[GGA-PBEsol] tetragonal Fe25Ir2 (space group I4/mmm), middle dopant pair (remark: doubtful: the cells may be in different spin or electronic states, so their differences needn't come from the stated change): pair association energy (negative favors association) = 0.029 eV
[optB86b-vdW] monoclinic TiAl7 (space group C2/m): density of electronic states g(E) within roughly 0.4 eV on either side of the Fermi level = 0.501 states/eV per atom
[r²SCAN] tetragonal RuZnSn4 (space group I4/mcm), Cu substituting for Ru (Cu_{Ru}), 1 in every 4 substituted: a-axis length = 6.773 Å, lattice parameter c = 11.17 Å, doped-site bond distance d_avg, averaged over the 10 nearest neighbours = 2.868 Å, per-atom volume change ΔV/V_0 = 1.968 %
[GGA-PBEsol] ScAu8Ag2 (space group C2/m), (100) surface, 7.1 Å film (remark: doubtful): density of electronic states g(E) within roughly 0.2 eV on either side of the Fermi level = 0.336 states/eV per atom
[r²SCAN] Sc5AlN6 (space group Pmmm): a-axis length = 3.126 Å, lattice constant b = 4.463 Å, lattice parameter c = 9.373 Å
[r²SCAN] Mn4FeGe3 (space group P-31m), neutral Mn vacancy (8-fold site), 32-atom cell: density of electronic states g(E) within roughly 0.4 eV on either side of the Fermi level = 0.463 states/eV per atom, spin polarisation near the Fermi level = -24.44 %, net spin magnetisation per cell = 57.79 Bohr magnetons, maximum spin magnetic moment on a single atom = 3.596 Bohr magnetons
[optB88-vdW] orthorhombic Sc2Ru3Al (space group Cmmm): density of electronic states g(E) within roughly 0.2 eV on either side of the Fermi level = 0.821 states/eV per atom
[r²SCAN] Sc2RuSn, (110) film, about 9 Å thick (on the ordered crystal's own axes), with Rh for the outermost Ru: E_vac − E_F = 3.90 eV
[r²SCAN] tetragonal La2ScRh4P3 (space group P-4m2): density of electronic states g(E) within roughly 0.4 eV on either side of the Fermi level = 0.549 states/eV per atom
[r2SCAN+D3(BJ)-ATM] Ti4Nb3 (space group P21/m), neutral Nb vacancy (site 2 of 3), 28-atom cell, Nb-rich: E_f = 2.06 eV
[HISS+SOC] (11-20) trigonal Hf2S surface (space group P-3m1), 6.8 Å thick: density of electronic states g(E) within roughly 0.2 eV on either side of the Fermi level = 0.360 states/eV per atom
[optB86b-vdW] Heusler TiCu2Al, Ag substituting for Cu (Ag_{Cu}), 1 in every 16 substituted: density of electronic states g(E) within roughly 0.4 eV on either side of the Fermi level = 0.470 states/eV per atom